{"compound": "Pd₆HgAl", "space_group": "P4/mmm, No. 123", "method": "r²SCAN", "theoretical density [g cm⁻³]": 11.70, "formation energy with respect to competing phases [meV atom⁻¹]": 55, "cohesive energy E_c [eV per atom]": 3.94, "Fermi-level density of states [per eV per atom]": 0.57}
{"compound": "HgIn₂O₄", "space_group": "Fd-3m, No. 227", "method": "r²SCAN+rVV10", "rigidity modulus [GPa]": 39, "Young modulus [GPa]": 108}
{"compound": "RbPF6", "space_group": "R-3", "system": "gap: HSE06", "method": "the Bethe-Salpeter equation (on r²SCAN's bands)", "Bethe-Salpeter binding energy E_b of the first singlet exciton [eV]": 2.713, "first bright exciton energy above S_1 [meV]": 1020, "total oscillator strength f_tot of the first bright exciton [per nm³]": 0.74, "f_osc (first bright exciton, optimal polarization) [per nm³]": 1.1, "singlet–triplet exchange splitting of the lowest exciton [meV]": 427.7}
{"compound": "Ni2CoSe4", "space_group": "Fd-3m", "method": "r²SCAN", "volume per atom [Å³/atom]": 18.1}
{"compound": "KNiO₂", "space_group": "I-42d, No. 122", "method": "r²SCAN", "volume per atom [Å³/atom]": 14.7}
{"compound": "TiMoAl", "space_group": "P6₃/mmc, No. 194", "method": "r²SCAN", "calculated E_gap [eV]": 0.00}
{"compound": "La₂Co₇O₂S₈", "space_group": "P-4m2, No. 115", "method": "r²SCAN", "volume per atom [Å³/atom]": 18.4}
{"compound": "ZrNi₂Ge₂", "space_group": "I4/mmm, No. 139", "method": "r²SCAN", "magnetization M [μ_B/atom]": 0.00}
{"compound": "carborundum", "space_group": "Pbca, No. 61", "system": "start: r²SCAN", "method": "GW (G₀W₀@r²SCAN)", "calculated E_gap [eV]": 3.78, "lab value": "SiC (4H, P63mc): band gap = 3.1 eV (298 K)"}
{"compound": "BaFeBr₄", "space_group": "P-42₁c, No. 114", "method": "r²SCAN", "enthalpy of formation [eV per atom]": -1.60}
{"compound": "LaBiSb₄", "space_group": "P2₁/m, No. 11", "system": "compare: mixture", "method": "PBEsol", "PBEsol equilibrium volume [Å³/atom]": 30.33, "E_form at the PBEsol level [eV per atom]": -0.426}
{"compound": "BeSiO₃", "space_group": "Ama2, No. 40", "method": "r²SCAN", "enthalpy of formation [eV per atom]": -2.89}